Calculated properties

Calculations on a free-standing (011) slab of antipolar orthorhombic (Pbca) ZrO2 with 8 cation layers (indexed with a = 10.1 Å, b = 5.3 Å, c = 5.1 Å, coverage of 6 H2O per 74 Å² on each surface) with LDA on r2SCAN+rVV10 geometries (remark: not checked against measurements; sensitive to the arrangement of H) yield a magnitude of the difference between its faces' vacuum levels of 0.01 eV.
With rev-vdW-DF2, we obtain for the silicon atom adsorbed on the Al/Rh termination of RhAl(110) (1.3 Si/nm², most stable site) a vibrational frequency of Si in the fixed host (lowest of three modes) of 136 cm⁻¹, a vibrational frequency of Si in the fixed host (middle of three modes) of 235 cm⁻¹ and a vibrational frequency of Si in the fixed host (highest of three modes) of 318 cm⁻¹.